DFT results

compound; symmetry; theory; result
CrB-type strontium monosilicide; -; DFT-PBEsol; "electrical resistivity due to phonon scattering at room temperature along the least resistive direction 22.47 μΩ cm; resistivity anisotropy ρ_max/ρ_min 3.56; phonon contribution to the electrical resistivity at 77 K (Ziman formula) 5.11 μΩ cm; relative temperature coefficient of the electron-phonon resistivity, d(ln ρ)/dT, at room temperature 0.38 % per K; Drude relaxation time at room temperature 19.4 fs; ħω_p (PBEsol) 2.56 eV"
diiron nitride; P-3m1; DFT (r2SCAN); "current spin polarization 0.0 %; min. plasma freq. over all directions 0.98 eV; largest plasma energy ħω_p along any direction 2.32 eV; ρλ product 28.4 10⁻¹⁶ Ω m²; ρλ along the best axis 20.6 10⁻¹⁶ Ω m²; resistivity scaling figure of merit ρ0 × λ (worst axis) 114.7 10⁻¹⁶ Ω m²"
LiBiTe2; P3m1; r2SCAN+rVV10; computed energy band gap 1.56 eV
KHCl2; I4/mcm; r2SCAN+rVV10; net magnetic moment μ 0.00 μ_B/atom